Computed values

V6SnGe (Pm-3) was studied in DFT (LDA), where its density of electronic states g(E) within roughly 0.4 eV on either side of the Fermi level equals 1.343 states/eV per atom.
Within DFT-HSE06, Rh3Pt3Au2Zn4 (I4/mmm) is found to have a density of electronic states g(E) within roughly 0.4 eV on either side of the Fermi level of 0.444 states/eV per atom and an energy of mixing ΔE_mix (reference states: Pt₃AuZn₂ and Rh₃AuZn₂, both in space group P4/mmm) of -12.60 meV per atom.
orthorhombic Rh₂MgCaO₂ (Fmmm) was studied in DFT-PBEsol, where its density of electronic states g(E) within roughly 0.4 eV on either side of the Fermi level equals 0.690 states/eV per atom.
tetragonal ZnMnLa₂N (P4/mmm) was studied in rMGGAC, where its density of electronic states g(E) within roughly 0.4 eV on either side of the Fermi level equals 0.589 states/eV per atom and its largest local spin magnetic moment μ_spin equals 3.644 Bohr magnetons.
orthorhombic Bi₃Zr₄Ti₄Sb (Amm2) was studied in HSEsol, where its density of electronic states g(E) within roughly 0.4 eV on either side of the Fermi level equals 0.656 states/eV per atom.
Within DFT-HSE06, trigonal ordered In₀.₅Ga₁.₅Sb (P3̄m1) is found to have a density of electronic states g(E) within roughly 0.4 eV on either side of the Fermi level of 0.358 states/eV per atom and a highest Gamma-point phonon wavenumber of the calculated cell of 124.7 1/cm.
Within DFT (LDA), orthorhombic ordered Ba₁.₅Sr₀.₅CoPdN (Fmmm) is found to have a density of electronic states g(E) within roughly 0.4 eV on either side of the Fermi level of 0.503 states/eV per atom.
tetragonal Pt₅Rh (P4/mmm) was studied in DFT-PBEsol, where its density of electronic states g(E) within roughly 0.4 eV on either side of the Fermi level equals 1.523 states/eV per atom.
Within MS-PBEl, trigonal Rh₉V₂Ti (P3̄m1) is found to have a density of electronic states g(E) within roughly 0.4 eV on either side of the Fermi level of 0.616 states/eV per atom and an energy of mixing ΔE_mix (reference states: TiRh₃ and VRh₃, both in space group Pm3̄m) of -8.835 meV per atom.
Zr6PtBi2 (P-62m) was studied in rev-vdW-DF2, where its density of electronic states g(E) within roughly 0.4 eV on either side of the Fermi level equals 0.782 states/eV per atom.
Within DFT-PBEsol, paramontroseite VO₂ (Pnma) (+1.2% (010) biaxial strain) is found to have a density of electronic states g(E) within roughly 0.4 eV on either side of the Fermi level of 0.510 states/eV per atom, a spin polarisation near the Fermi level of 86.56 %, a largest local spin magnetic moment μ_spin of 0.846 Bohr magnetons, a total energy per atom referenced to zero strain of 1.728 meV per atom and an average in-plane stress (σxx + σyy)/2 (tensile > 0) of 2.164 GPa.
Within r²SCAN+SOC, tetragonal TiNbSi (I4/mmm) is found to have a density of electronic states g(E) within roughly 0.4 eV on either side of the Fermi level of 0.612 states/eV per atom.
Within DFT-HSE06, cubic Ga₄InMgS₈ (F4̄3m) (-2% uniaxial strain parallel to [111]) is found to have a density of electronic states g(E) within roughly 0.4 eV on either side of the Fermi level of 0.161 states/eV per atom, a total energy per atom referenced to zero strain of 2.311 meV per atom and a longitudinal stress in uniaxial tension (+) or compression (−) of -1.818 GPa.
tetragonal Cr₄Ti₄C₃N (I4mm) was studied in DFT-HSE06, where its density of electronic states g(E) within roughly 0.4 eV on either side of the Fermi level equals 0.268 states/eV per atom.
orthorhombic Ga₃NSb₂ (F222) was studied in r²SCAN+D4+SOC, where its density of electronic states g(E) within roughly 0.4 eV on either side of the Fermi level equals 0.204 states/eV per atom.
orthorhombic La₃SbAs₂ (Immm) was studied in v2-sregTM, where its density of electronic states g(E) within roughly 0.4 eV on either side of the Fermi level equals 0.149 states/eV per atom.
tetragonal ordered ZrTe₀.₇₅Se₀.₂₅ (I4mm) was studied in DFT-PBEsol, where its density of electronic states g(E) within roughly 0.4 eV on either side of the Fermi level equals 0.543 states/eV per atom, its polycrystalline shear modulus in the Voigt-Reuss-Hill approximation equals 37.19 GPa, its polycrystalline Young's modulus (Hill) equals 93.78 GPa, its highest Gamma-point phonon wavenumber of the calculated cell equals 214.8 1/cm, its energy of mixing ΔE_mix (reference states: ZrSe and ZrTe, both in space group P4/nmm) equals 15.29 meV per atom and its Poisson's ratio (Voigt–Reuss–Hill average) equals 0.261.
Within DFT-PBEsol, orthorhombic GaAl₂Cd₃Ir₆ (Cmmm) is found to have a density of electronic states g(E) within roughly 0.4 eV on either side of the Fermi level of 0.459 states/eV per atom, a polycrystalline shear modulus in the Voigt-Reuss-Hill approximation of 83.07 GPa, a polycrystalline Young's modulus (Hill) of 220.1 GPa, a highest Gamma-point phonon wavenumber of the calculated cell of 350.4 1/cm, an energy of mixing ΔE_mix (reference states: Ir₂CdAl and Ir₂CdGa, both in space group P4/mmm) of 0.490 meV per atom and a Poisson's ratio (Voigt–Reuss–Hill average) of 0.325.
TiTaNbC3 (Imm2) was studied in rMS-RPBEl, where its density of electronic states g(E) within roughly 0.4 eV on either side of the Fermi level equals 0.307 states/eV per atom.
Within DFT-HSE06, tetragonal WNbTa₂Ge₂Si₆ (I4mm) is found to have a density of electronic states g(E) within roughly 0.4 eV on either side of the Fermi level of 0.222 states/eV per atom.
Within SCAN, SnGeSi4 (P3m1) (-0.8% uniaxial strain along [0001]) is found to have a density of electronic states g(E) within roughly 0.4 eV on either side of the Fermi level of 0.065 states/eV per atom.
ZrIr2Fe (P4/mmm) was studied in DFT-HSE06 (remark: doubtful: the cell isn't fully relaxed), where its density of electronic states g(E) within roughly 0.4 eV on either side of the Fermi level equals 0.349 states/eV per atom, its spin polarisation near the Fermi level equals -67.54 % and its largest local spin magnetic moment μ_spin equals 3.579 Bohr magnetons.
Within mBEEF, trigonal ordered PdTe₁.₇₅Se₀.₂₅ (P3m1) is found to have a density of electronic states g(E) within roughly 0.4 eV on either side of the Fermi level of 0.435 states/eV per atom.
Within DFT-PBEsol, monoclinic ordered In₀.₂₅Ga₀.₂₅Al₀.₅Sb₀.₇₅As₀.₂₅ (Cm) is found to have a density of electronic states g(E) within roughly 0.4 eV on either side of the Fermi level of 0.461 states/eV per atom and a highest Gamma-point phonon wavenumber of the calculated cell of 239.4 1/cm.
trigonal ordered Nb₀.₅Ta₀.₅Al₅ (P312) was studied in revTPSS, where its density of electronic states g(E) within roughly 0.4 eV on either side of the Fermi level equals 0.557 states/eV per atom.
orthorhombic AgIr₂Ca₂ (Immm) was studied in rev-vdW-DF2, where its density of electronic states g(E) within roughly 0.4 eV on either side of the Fermi level equals 0.569 states/eV per atom.
Ti4GeSi7 (P4mm) (on the lattice of W4GeSi7) was studied in HSE12s+SOC, where its density of electronic states g(E) within roughly 0.4 eV on either side of the Fermi level equals 0.654 states/eV per atom.
trigonal SnMo₃S₇Te (P3m1) was studied in HISS+SOC, where its density of electronic states g(E) within roughly 0.4 eV on either side of the Fermi level equals 0.054 states/eV per atom.
Y3ZrTi2N6 (C2/m) was studied in AM05, where its density of electronic states g(E) within roughly 0.4 eV on either side of the Fermi level equals 0.321 states/eV per atom.
Within DFT-r2SCAN, tetragonal Pd₂VHf₂ (I4/mmm) is found to have a density of electronic states g(E) within roughly 0.4 eV on either side of the Fermi level of 0.460 states/eV per atom, a spin polarisation near the Fermi level of -11.79 %, a highest Gamma-point phonon wavenumber of the calculated cell of 242.5 1/cm and a largest local spin magnetic moment μ_spin of 2.316 Bohr magnetons.
orthorhombic Ir₂CoScB₂ (Cccm) (+1% (010) biaxial strain) was studied in DFT-r2SCAN, where its density of electronic states g(E) within roughly 0.4 eV on either side of the Fermi level equals 0.409 states/eV per atom, its total energy per atom referenced to zero strain equals 3.346 meV per atom and its average in-plane stress (σxx + σyy)/2 (tensile > 0) equals 4.429 GPa.
Within rVV10, 3R-NbS2 (R3m) is found to have a density of electronic states g(E) within roughly 0.4 eV on either side of the Fermi level of 0.738 states/eV per atom and a highest Gamma-point phonon wavenumber of the calculated cell of 370.6 1/cm.